DFT results

[transition-state theory with Eckart tunneling on PW6B95-D3(BJ)//ωB97X-D3(BJ)] abstraction reaction SiH3N(CH3)2 + NH2 → SiH2N(CH3)2 + NH3 in the gas phase: log10(k∞/cm³ molecule⁻¹ s⁻¹) at 100 °C = -13.5, log10(k∞/cm³ molecule⁻¹ s⁻¹) at 200 °C = -13.4, log10(k∞/cm³ molecule⁻¹ s⁻¹) at 300 °C = -13.3, log10(k∞/cm³ molecule⁻¹ s⁻¹) at 400 °C = -13.2
[HSE06 + transition-state theory with r2SCAN prefactors] an O vacancy holding one H in amorphous In-Zn oxide (In:Zn = 1:3), mean over sites (remark: a learned potential made the glass; not checked against measurements; only 10 of 21 sites gave a value; in r2SCAN it would probably ionise first at some sites): lg(k/s⁻¹) for the lowest-barrier H jump from metal to metal at 100 °C in charge state +1 = -5.0, lg(k/s⁻¹) for the lowest-barrier H jump from metal to metal at 250 °C in charge state +1 = 0.3, lg(k/s⁻¹) for the lowest-barrier H jump from metal to metal at 400 °C in charge state +1 = 3.3
[optB88-vdW//r2SCAN+rVV10] β-Si3N4(0001) with 6.0 × 10¹⁴ cm⁻² OH and 6.0 × 10¹⁴ cm⁻² NH, reaction O-H* + butanal → O-(butanal·H)*, 1.50 nm² cell (remark: not checked against measurements; the slab has a lower form): E(adsorbed products) − E(separated reactants) = -0.87 eV
[r2SCAN+rVV10] bare rutile TiO2(110), reaction MoO2Cl2 → MoO2Cl* + Cl* (dissociative adsorption), 1.15 nm² cell (remark: sensitive to the slab's thickness): bond distance of the new Mo-O bond in the product state = 1.81 Å, bond distance of the new Cl-Ti bond in the product state = 2.22 Å
[r2SCAN on r2SCAN+rVV10 geometries] bare Cu(111) slab, surface Cu atom (bonded to 9 Cu, and to Cl of the adsorbate; 0.1 Å above the adsorbate-free surface's top heavy atom) beside intact adsorbed HfCp2Cl2, coverage 1.14 per nm²: Bader charge on Cu in the ground state = 0.11 e, QTAIM charge of Cu in the presence of the core hole, including the hole's charge = 0.60 e
[r2SCAN with HSE06 band edges] ferroelectric orthorhombic HfO2, Nb_Hf center (remark: less sure for a partly filled d or f shell; the host's gap may be too narrow; this method missed its lab check): E(+1/0) - E_VBM = 3.90 eV, donor ionization energy (+1/0) = 2.19 eV, acceptor ionization energy (0/-1) = 4.33 eV, E_CBM - E(0/-1) = 1.75 eV, E(-1/-3) - E_VBM = 5.38 eV, E_CBM - E(-1/-3) = 0.70 eV
[optB88-vdW on rev-vdW-DF2 geometries] adsorbate-free Ru(0001) surface, ordered monolayer of the carboxylic acid C5H10O2 (R-COOH → RCOO* + ½ H2, R = butyl), 4.54 molecules per nm², 2 per cell (remark: not checked against measurements; noisy by about 0.05 eV): bare-surface work function Φ0 = 5.32 eV
[r2SCAN+rVV10] amorphous SiO2 with 4.1 OH per nm², reaction O-H* + Hf(OiPr)4 → O-Hf(OiPr)3* + iPrOH (Hf(OiPr)4 = tetraisopropoxohafnium) at a full inhibitor layer of bis(dimethylamino)dimethylsilane (bound by SiMe2(NMe2)2 + H* → SiC4H12N* + C2H7N; 2.1 per nm²), 1.45 nm² cell (remark: an unconfirmed saddle; one patch of a glass that a learned potential made; the slab has a lower form): reacting H-O distance at the transition state (shorter of two) = 1.18 Å, longer of the two H-O distances involved in the reaction at the transition state = 1.23 Å, reacting Hf-O distance at the transition state (shorter of two) = 2.13 Å, longer of the two Hf-O distances involved in the reaction at the transition state = 2.35 Å
[PBE0-D3(BJ)//ωB97X-D3(BJ)] gas-phase dissociative ionization e⁻ + Hf(OiPr)3 → Hf(OiPr)2⁺ + OiPr + 2 e⁻ (remark: not checked against measurements): thermochemical onset at 0 K = 10.71 eV
[harmonic transition-state theory on RPBE//rev-vdW-DF2] CH3CHCHC* dissociation to CH2CHCHC* + H* over Si-terminated TiSi(210) (lattice constants b < c < a): log10 of the forward rate constant in s⁻¹ at 200 °C = 0.8, log10 of the forward rate constant in s⁻¹ at 300 °C = 2.8, log10 of the forward rate constant in s⁻¹ at 400 °C = 4.3, base-10 logarithm of the per-site reverse rate constant in s⁻¹ at 300 °C and unit coverages = 8.5
[PBE0-D3(BJ)] gas-phase reaction BH2I → BH2 + I: interatomic distance from boron to the iodine atom of the leaving ligand in the reactant = 2.100 Å, total bond order to the leaving ligand (Wiberg-Mayer analysis) = 1.42, relaxed force constant (1/compliance constant) of the scissile bond = 244 N/m, Bader charge of the leaving ligand in the reactant = -0.35 e, unrelaxed electronic dissociation energy = 401 kJ mol⁻¹
[PBEsol] polar orthorhombic (Pca21) HfO2 with Sc on 6.25% of the cation sites and Nb on 6.25% of the cation sites, stress-free, one quasi-random Hf28Sc2Nb2O64 cell (remark: not checked against measurements): ε∞ (mean) = 5.28